Calculated properties

ωB97M-V/SMD//B3LYP-D4 gives the aqueous cleavage of the Si-N bond of Si(NH2)3-NHSi(CH3)3 (a cluster model of SiCN) by water (helped by H3PO4) (3 further explicit waters, etchant at 1 mol/L, associative path) (remark: this method missed its lab check; the vibrations don't confirm a saddle) a TS5 Gibbs free energy w.r.t. reactants at infinite separation (H transfer, 25 °C) of -15.7 kJ/mol.
ωB97M-V/C-PCM//B3LYP-D4 gives Ga–As bond oxidation in GaCl2(H2O)-AsH2 (GaAs cluster model) by aqueous Br2 (3 more waters included explicitly, 1 mol dm⁻³ etchant, oxidation proceeds stepwise) (remark: this method missed its lab check; in ωB97M-V/SMD it lies below a neighboring minimum, so is no barrier from that side; includes the metal's uptake of water; the metal may hold too few waters) a TS5 Gibbs free energy w.r.t. reactants at infinite separation (H transfer, 25 °C) of -104.7 kJ/mol.
ωB97M-V/SMD//B3LYP-D4 predicts that the aqueous-phase reaction in which HO2⁻ oxidizes the Ge-Ge bond of the germanium model cluster GeF3-GeH3 (3 more waters included explicitly, 1 mol dm⁻³ etchant, oxidation proceeds stepwise) (remark: this method missed its lab check; the vibrations don't confirm a saddle) has a Gibbs energy of the fifth transition state relative to the separated reactants (Ge-O forms and Ge-O breaks, 25 °C) of 22.1 kJ/mol.
r²SCAN-D4/SMD//B3LYP-D4 gives the aqueous cleavage of the Si-N bond of Si(NH2)2F-NHSiH3 (a cluster model of silicon nitride) by HF (4 further explicit waters, etchant at 1 mol/L, associative path) (remark: this method missed its lab check; a structure keeps a stray imaginary mode; the vibrations don't confirm a saddle) a TS5 Gibbs free energy w.r.t. reactants at infinite separation (H transfer, 25 °C) of -41.9 kJ/mol.
DLPNO-CCSD(T)/CBS//B3LYP-D4 plus ωB97M-V/SMD solvation predicts that HF-mediated Si–N bond cleavage in the Si(NH2)3-N(SiH3)2 cluster model of SiN_x in water (extra explicit waters: 3, etchant: 1 M, mechanism: associative) (remark: this method missed its lab check; in ωB97M-V/SMD it lies below a neighboring minimum, so is no barrier from that side) has a Gibbs free energy of the fifth transition state (Si–N bond cleavage) relative to the separated reactants at 25 °C of 14.8 kJ/mol.
ωB97M-V/SMD//B3LYP-D4 gives the aqueous cleavage of the Si-N bond of Si(NH2)2F-NHSiH3 (a cluster model of silicon nitride) by HF with acetic acid (3 further explicit waters, etchant at 1 mol/L, its parts already together, associative path) (remark: this method missed its lab check) a TS5 Gibbs free energy w.r.t. reactants at infinite separation (H transfer, 25 °C) of -82.2 kJ/mol, a relative free energy ΔG of the adduct IM5 at 25 °C (separated reactants taken as zero) of -101.5 kJ/mol, a ΔG(isolated reactants → TS6) at 25 °C with the Si-N bond breaking in TS6 of -78.2 kJ/mol and a ΔGPC relative to isolated reactants (T = 25 °C) of -94.9 kJ/mol.
ωB97M-V/SMD//B3LYP-D4 predicts that the aqueous cleavage of the Si-N bond of Si(NHSiH3)2(OH)-NHSiH3 (a cluster model of silicon nitride) by water (helped by H3PO4) (3 further explicit waters, etchant at 1 mol/L, associative path) (remark: this method missed its lab check; the vibrations don't confirm a saddle) has a Gibbs free energy of the fifth transition state (Si–O bond cleavage) relative to the separated reactants at 25 °C of 45.6 kJ/mol.
ωB97M-V/SMD//B3LYP-D4 predicts that HO2⁻ oxidation of the silicon–hydrogen bond of SiHF2-H in aqueous medium (3 more waters included explicitly, 1 mol dm⁻³ etchant, oxidation proceeds stepwise) (remark: this method missed its lab check; probably too high, as this functional overestimates saddles with a long O-O bond) has a Gibbs energy of the fifth transition state relative to the separated reactants (H-O forms, Si-H breaks, O-O breaks and H transfer, 25 °C) of 27.0 kJ/mol.
ωB97M-V/C-PCM//B3LYP-D4 gives the aqueous cleavage of the Si-N bond of Si(SiH3)(NH2)2-NHSiH3 (a cluster model of silicon-rich nitride) by HF (3 further explicit waters, etchant at 1 mol/L, associative path) (remark: this method missed its lab check) a TS5 Gibbs free energy w.r.t. reactants at infinite separation (H transfer, 25 °C) of -0.7 kJ/mol, a relative free energy ΔG of the adduct IM5 at 25 °C (separated reactants taken as zero) of -10.3 kJ/mol and a ΔGPC relative to isolated reactants (T = 25 °C) of -66.5 kJ/mol.
ωB97M-V/SMD//B3LYP-D4 predicts that aqueous-phase scission of the germanium–oxygen bond in Ge(OH)F2-OGe(OH)3 (a molecular model for GeO2) by the OH⁻ ion (extra explicit waters: 3, etchant: 1 M, mechanism: associative) (remark: this method missed its lab check) has a G(TS5) − G(separated reactants) at 25 °C for the step with 2 H transfers of -48.5 kJ/mol, a relative free energy ΔG of the adduct IM5 at 25 °C (separated reactants taken as zero) of -68.5 kJ/mol, a ΔG(isolated reactants → TS6) at 25 °C with the Ge-O bond breaking in TS6 of -66.5 kJ/mol and a ΔGPC relative to isolated reactants (T = 25 °C) of -99.0 kJ/mol.
LC-ωPBE-D3(BJ)/SMD//B3LYP-D4 predicts that the silicon nitride wet-etch step in which aqueous HF with acetic acid breaks the Si-N bond of the model cluster Si(NH2)3-NH2 (associative mechanism, 3 additional explicit waters, preformed etchant complex at 1 mol/L) (remark: this method missed its lab check) has a TS5 Gibbs free energy w.r.t. reactants at infinite separation (H transfer, 25 °C) of -57.0 kJ/mol, a relative free energy ΔG of the adduct IM5 at 25 °C (separated reactants taken as zero) of -117.3 kJ/mol, a ΔG(isolated reactants → TS6) at 25 °C with the Si-N bond breaking in TS6 of -73.2 kJ/mol and a ΔGPC relative to isolated reactants (T = 25 °C) of -125.6 kJ/mol.
LC-ωPBE-D3(BJ)/SMD//B3LYP-D4 predicts that the Si-N cleavage reaction in silicon nitride wet etching by aqueous H2PO4⁻ (model cluster SiF3-N(SiH3)2) (extra explicit waters: 3, etchant: 1 M, mechanism: associative) (remark: this method missed its lab check; the vibrations don't confirm a saddle) has a TS5 Gibbs free energy w.r.t. reactants at infinite separation (H transfer, 25 °C) of -20.8 kJ/mol.
r²SCAN-D4/SMD//B3LYP-D4 predicts that aqueous-phase HF2⁻ attack cleaving the Si–O linkage of a SiF3-OAs(OH)2 cluster representing arsenic-doped oxide (extra explicit waters: 3, etchant: 1 M, mechanism: associative) (remark: this method missed its lab check; in ωB97M-V/SMD it lies below a neighboring minimum, so is no barrier from that side) has a G(TS5) − G(separated reactants) at 25 °C for the step with 3 H transfers of -39.0 kJ/mol.
LC-ωPBE-D3(BJ)/SMD//B3LYP-D4 gives H3PO4-assisted hydrolysis of the Si–N bond of Si(OH)-NH at a corner of the Si4(NH)6 cage (silicon nitride cluster model, other corners H-terminated) in aqueous solution (extra explicit waters: 3, etchant: 1 M, mechanism: associative) (remark: this method missed its lab check; the vibrations don't confirm a saddle) a Gibbs free energy of the fifth transition state (Si–O bond cleavage) relative to the separated reactants at 25 °C of -8.7 kJ/mol.
ωB97M-V/C-PCM//B3LYP-D4 predicts that the aqueous cleavage of the Si-N bond of Si(NH2)3-N(CH3)SiH3 (a cluster model of SiCN) by water (helped by H3PO4) (3 further explicit waters, etchant at 1 mol/L, associative path) (remark: this method missed its lab check; in ωB97M-V/SMD it lies below a neighboring minimum, so is no barrier from that side) has a G(TS5) − G(separated reactants) at 25 °C for the step with 2 H transfers of -17.7 kJ/mol, a Gibbs energy of the seventh transition state relative to the separated reactants (H transfer, 25 °C) of -28.3 kJ/mol and a Gibbs energy of the eighth transition state relative to the separated reactants (H transfer, 25 °C) of -21.4 kJ/mol.
LC-ωPBE-D3(BJ)/SMD//B3LYP-D4 gives the wet chemical oxidation of the Si-Si bond in silicon (cluster model SiF3-SiH3) by aqueous HO2⁻ (3 more waters included explicitly, 1 mol dm⁻³ etchant, oxidation proceeds stepwise) (remark: this method missed its lab check) a Gibbs energy of the fifth transition state relative to the separated reactants (Si-O forms, Si-Si breaks, O-O breaks and H transfer, 25 °C) of 7.1 kJ/mol and a ΔGPC relative to isolated reactants (T = 25 °C) of -597.4 kJ/mol.